Crystal	Space group	Theory	Result
La4PTe3	I4/mmm	r²SCAN+rVV10	unscreened intraband plasma energy 4.09 eV; lowest principal unscreened plasma frequency 2.97 eV; lowest plasmon energy 1.59 eV; width of the transparency window above the plasmon 0.00 eV; solar absorptance α_s (opaque) 57 %; visible transmittance T_vis at a film thickness of 10 nm 68 %
GaRh6Mn	P4/mmm	r2SCAN	bulk modulus B 232 GPa